Simulation summary

Formula	Symmetry	System	Method	Remark	Result
CrGaB2O6	R-3	substitutional Zn on the B site, sublattice concentration 1/8	HSE06	-	calculated max. energy gap near EF 3.672 eV; calculated ε(lowest unoccupied) − ε(highest occupied) 0.444 eV; total spin magnetic moment of the cell 11 μB; maximum spin magnetic moment on a single atom 2.880 μB
PtPdSi2	P2_1/m, monoclinic	with -2% equibiaxial strain parallel to (100) in the ordered crystal's frame	LDA	-	density of states within about 0.4 eV of the Fermi energy 0.246 states/eV per atom
In2Al2PSb3	Cmm2, orthorhombic	-	HSE12	-	electron effective mass m* 0.18 mₑ
Y2CuNi3Ge4	P-4m2, tetragonal	Pb_{Ge} (site 2 of 3), 1 of 12 replaced	rev-vdW-DF2	doubtful: it includes the strain energy of another functional's geometry	energy of substitution 2.05 eV
Zn3SSeTe	Imm2	-	HSE06@PBE	-	calculated VBM–CBM gap 1.99 eV
(100)-oriented YFeGe surface	I4/mmm, tetragonal	film thickness 8.0 Å	PBEsol	-	avg. NN distance rNN 2.490 Å; film thickness measured between the outermost atomic centers 6.282 Å; separation of the closest pair of atoms 2.312 Å
(100)-oriented lithium ozonide surface	Imm2, orthorhombic	film thickness 8.2 Å	LDA	doubtful: it includes the strain energy of another functional's geometry	γ_surf 0.44 J m⁻²
La6Pd9Au3Si2Sb10	C222	close pair	HSE06	-	density of states within about 0.4 eV of the Fermi energy 0.275 states/eV per atom
Pd8Si2S	C2/m	-	PBEsol+DMFT	-	calculated VBM–CBM gap 0.00 eV
TaVMoRu	P4mm, tetragonal	-	PBEsol	doubtful: the average over energy may be far from the value at the Fermi level itself, and can even change the other way	density of states within about 0.4 eV of the Fermi energy 0.613 states/eV per atom
La3In2	Immm	(010) surface, 3.7 Å film	r2SCAN	-	work function φ 3.87 eV
Y4SnC2Bi	P-6m2, hexagonal	V_{Y}^{×} (site 1 of 2), 32-atom host supercell	r²SCAN+D3(BJ)	-	density of states within about 0.4 eV of the Fermi energy 0.410 states/eV per atom
iridium oxide	P4_2/mnm, tetragonal	-	r²SCAN+rVV10	-	density of states within about 0.4 eV of the Fermi energy 0.458 states/eV per atom
FeCo2NiB4	Pm	Ga substituting for B (site 3 of 4), 1 in 16	r2SCAN	-	energy of substitution 2.83 eV
(100)-oriented Rh3Pt surface	I4/mmm, tetragonal	film thickness 9.5 Å	r2SCAN	-	γ_surf 2.53 J m⁻²
Nb3PdS6	R-3, rhombohedral	-	HSE12s	-	calculated VBM–CBM gap 0.00 eV
YLu2TaO7	Cmcm, orthorhombic	Hf_{Lu}, 1 of 8 replaced	GAM	-	total spin magnetic moment of the cell 1 μB; maximum spin magnetic moment on a single atom 0.274 μB
LaFeSi2	Cmcm	(001) surface, 10.0 Å film	PBEsol	-	density of states within about 0.2 eV of the Fermi energy 0.770 states/eV per atom; spin polarization around the Fermi energy -30.99 %; maximum spin magnetic moment on a single atom 1.647 μB
(100)-oriented ordered Mg0.4Cd0.6Te surface	I-4m2, tetragonal	film thickness 9.2 Å	PBEsol	-	ionization potential (IP) 5.53 eV
ScAuZnAl	-	(110) film, about 9 Å thick, with Cd for the outermost Zn	r2SCAN	-	density of states within about 0.2 eV of the Fermi energy 0.370 states/eV per atom
Nb2AlSb3	P-4m2, tetragonal	Al_{Sb}^{×} (8-fold site), 24-atom supercell, referenced to the pure elements	r²SCAN+SOC	doubtful: it includes the strain energy of another functional's geometry	ΔEf 0.01 eV
Mg5Pt6Ni	Immm, orthorhombic	B_{i}^{×}, 36-atom supercell, referenced to the pure elements	r2SCAN	-	ΔEf -0.44 eV
In6P2As3Sb	P3m1, trigonal	N_{P} (site 1 of 2), 1 of 6 replaced	HSEsol	-	density of states within about 0.4 eV of the Fermi energy 0.366 states/eV per atom
Zr4SnSe5Te5	P3m1, trigonal	V_{Se}^{×} (site 1 of 5), 45-atom host supercell	r²SCAN+D3(BJ)	-	average outward displacement of the defect's nearest neighbors 0.347 Å; maximum displacement of a host atom from its unrelaxed position 0.360 Å
(11-20)-oriented MgYPt2Si2 surface	P-3m1, trigonal	film thickness 4.2 Å	MACE-MPA-0 (machine-learned potential)	-	γ_surf 1.29 J m⁻²
FePt5Zn4	P4/mmm, tetragonal	-	HISS	-	density of states within about 0.2 eV of the Fermi energy 0.195 states/eV per atom; spin polarization around the Fermi energy -3.93 %; maximum spin magnetic moment on a single atom 3.514 μB
Cd3Hg2ZnS6	P3m1, trigonal	V_{Hg}^{×} (site 2 of 2), 48-atom host supercell	r2SCAN	-	average outward displacement of the defect's nearest neighbors -0.200 Å; maximum displacement of a host atom from its unrelaxed position 0.214 Å
Pt3Ni4Ge4	P3m1, trigonal	V_{Ni}^{×} (next to 6 Ge, 3 Ni and 4 Pt), 33-atom host supercell	r2SCAN	-	average outward displacement of the defect's nearest neighbors -0.013 Å; maximum displacement of a host atom from its unrelaxed position 0.116 Å
(100)-oriented NbRh2Zn surface	I4/mmm, tetragonal	film thickness 8.1 Å	optB88-vdW	-	density of states within about 0.2 eV of the Fermi energy 0.872 states/eV per atom
Sc4BiS2	P21/m	Sn substituting for Bi, 1 in 4	HSE06	-	energy of substitution 0.04 eV
(110)-oriented MgNb2Ir3 surface	P4/mmm, tetragonal	film thickness 8.3 Å	mBEEF	doubtful	density of states within about 0.2 eV of the Fermi energy 0.632 states/eV per atom
RbK2Cl3	Immm, orthorhombic	-	PET-OMAD-S (machine-learned potential)	-	mean atomic volume 31.9 Å^3/atom